* gas-phase dissociative electron attachment e⁻ + Sb(SiMe3)3 → Sb(SiMe3)2⁻ + SiMe3: ωB97M-V//ωB97X-D3(BJ) (remark: not checked against measurements) minimum energy thermochemically required for the reaction at 0 K 1.07 eV
* gas-phase dissociative electron attachment e⁻ + Si(SiMe3)Cl2 → SiCl2⁻ + SiMe3: PBE0-D3(BJ)//ωB97X-D3(BJ) (remark: not checked against measurements) minimum energy thermochemically required for the reaction at 0 K 0.64 eV